Simulation summary

crystal & space group & system & theory & avg. 1NN radial relaxation around the defect (+ outward, − inward) [Å] & greatest distance moved by any host atom [Å] \\
\hline
Ga4PAs3 & Cm & neutral As-on-P antisite (site 1 of 2), 32-atom cell & r2SCAN & 0.055 & 0.071 \\
Pt5Sn & Cmmm & neutral Sn vacancy, 36-atom cell & r2SCAN & -0.075 & 0.128 \\
MgZn₅S₅Se & Pm, No. 6 & Vac_S⁰ defect (site 3 of 5), calculated in a cell of 24 atoms & HSE06 & -0.189 & 0.560 \\
NpB₆ & P4/mmm, No. 123 & Vac_Np⁰ defect, calculated in a cell of 28 atoms & PBEsol & 0.002 & 0.009 \\
Ba₄SrB₃N₆ & Im3̄m, No. 229 & Vac_N⁰ defect, calculated in a cell of 28 atoms & PBEsol & 0.114 & 0.136 \\
Sn₂GeSi & P6₃mc, No. 186 & Ge_Si⁰ defect, calculated in a cell of 32 atoms & r2SCAN & 0.044 & 0.045 \\
Hf₂ZrTaS₈ & C2/m, No. 12 & Zr_Hf⁰ defect, calculated in a cell of 36 atoms & r2SCAN+D3(BJ) & 0.026 & 0.028 \\
Pb₄SSe₂Te & Cmmm, No. 65 & Pb_Te⁰ defect, calculated in a cell of 32 atoms & r2SCAN & -0.001 & 0.048 \\
CsRb₂MgBr₅ & Immm, No. 71 & Rb_Cs⁰ defect, calculated in a cell of 36 atoms & HSE06 & -0.025 & 0.207 \\
CaMoO₄ & I4₁/amd, No. 141 & Vac_Ca⁰ defect, calculated in a cell of 48 atoms & r2SCAN & 0.100 & 0.113 \\
Tl₂HgSiSe₄ & I4̄2m, No. 121 & Vac_Hg⁰ defect, calculated in a cell of 32 atoms & r2SCAN & 0.038 & 0.632 \\
AgInSn & P2/m, No. 10 & In_Sn⁰ defect, calculated in a cell of 24 atoms & r2SCAN & -0.012 & 0.045 \\